Calculated properties

Compound, System, Functional, Remark, Net s spin on the atom (in its PAW sphere) [electrons], Net p spin on the atom (in its PAW sphere) [electrons]
amorphous InGaZnO4 of low density (5.24 g/cm³), "O atom (neighbours Zn at 2.04 Å (which has 4 O), Zn at 2.09 Å (4 O), Zn at 2.09 Å (4 O), In at 2.18 Å (5 O); 2.44 Å from the defect) at interstitial H (charge 0; as H on metal; nearest metals Zn at 1.7 Å, In at 2.2 Å, Zn at 2.5 Å, Ga at 2.8 Å and In at 3.1 Å)", HSE06 on r2SCAN geometries, a learned potential made the glass; the structure isn't a minimum in HSE06; this form is never the stable one in HSE06, 0.006, 0.139